antipolar orthorhombic (Pbca) ZrO$_2$ co-doped with 6.25 cat.% La and 6.25 cat.% Nb (film constrained in plane to the (001) net of the polar phase, biaxially strained by 0%, own lowest-energy orientation, alloy modeled by one Zr$_{28}$La$_2$Nb$_2$O$_{64}$ SQS) was studied in r²SCAN+rVV10, where its CN_eff(O) equals 3.3 and its mean bond length of oxygen atoms equals 2.147 Å.